{"compound": "HfZrTiTe6", "space_group": "P3m1", "method": "rVV10", "lowest zone-center optical phonon frequency (negative if imaginary) [cm-1]": 20.10}
{"compound": "In5N2As3", "space_group": "Imm2", "method": "DFT (PBEsol)", "lowest zone-center optical phonon frequency (negative if imaginary) [cm-1]": 42.46}
{"compound": "TiNb5Al2C4", "space_group": "P3m1", "method": "PET-OMAD-S (machine-learned potential)", "lowest zone-center optical phonon frequency (negative if imaginary) [cm-1]": 62.45}
{"compound": "NaAlO2", "space_group": "I-42d", "method": "MACE-MPA-0+D3(BJ) (machine-learned potential)", "lowest zone-center optical phonon frequency (negative if imaginary) [cm-1]": 137.1}
{"compound": "KIn4I5", "space_group": "I4/m", "method": "DFT (PBEsol)", "lowest zone-center optical phonon frequency (negative if imaginary) [cm-1]": 20.37, "average ε∞": 7.054, "zero-frequency electronic refractive index (directional average)": 2.656}
{"compound": "Ca2LaTaO6", "space_group": "P21/c", "method": "DFT (PBEsol)", "lowest zone-center optical phonon frequency (negative if imaginary) [cm-1]": -27.98, "average ε∞": 4.544, "zero-frequency electronic refractive index (directional average)": 2.132}
{"compound": "ordered Hf0.5Ti1.5P", "space_group": "I4mm", "method": "MACE-MPA-0 (machine-learned potential)", "lowest zone-center optical phonon frequency (negative if imaginary) [cm-1]": 113.3}
{"compound": "ordered FrCl0.25Br0.75", "space_group": "Pm-3m", "method": "PET-MAD-S 1.6 (machine-learned potential)", "lowest zone-center optical phonon frequency (negative if imaginary) [cm-1]": -26.06}
{"compound": "rhombohedral silver fulminate (AgNCO)", "system": "at 4 GPa", "method": "r2SCAN meta-GGA", "lowest zone-center optical phonon frequency (negative if imaginary) [cm-1]": 28.24, "average ε∞": 3.898, "zero-frequency electronic refractive index (directional average)": 1.974, "extraordinary minus ordinary refractive index": 0.430}
{"compound": "PbSnSSe", "space_group": "C2/m", "method": "DFT (PBEsol)", "lowest zone-center optical phonon frequency (negative if imaginary) [cm-1]": 25.00}
{"compound": "beta-Sn3N4", "space_group": "P63/m", "method": "DFT (PBEsol)", "lowest zone-center optical phonon frequency (negative if imaginary) [cm-1]": 35.38}
{"compound": "TiAg2", "space_group": "P4/nmm", "method": "HISS", "lowest zone-center optical phonon frequency (negative if imaginary) [cm-1]": 58.69}
{"compound": "L21 TiCu2Al", "system": "under biaxial strain of -1.6% in the (001) plane", "method": "PET-OMat-S (machine-learned potential)", "lowest zone-center optical phonon frequency (negative if imaginary) [cm-1]": 143.6}
{"compound": "chalcopyrite CdSnAs2", "system": "under biaxial strain of +1.6% in the (110) plane", "method": "MACE-MPA-0+D3(BJ) (machine-learned potential)", "lowest zone-center optical phonon frequency (negative if imaginary) [cm-1]": 27.06}
{"compound": "Ga2Al3P3As2", "space_group": "R3m", "system": "(0001) in-plane biaxial strain of +1%, no out-of-plane cell relaxation", "method": "r2SCAN meta-GGA", "lowest zone-center optical phonon frequency (negative if imaginary) [cm-1]": 54.17, "average ε∞": 8.716, "zero-frequency electronic refractive index (directional average)": 2.952}
{"compound": "Na4BaP2", "space_group": "R-3m", "system": "on the lattice of Na4RaP2", "method": "DFT (PBEsol)", "lowest zone-center optical phonon frequency (negative if imaginary) [cm-1]": 60.93}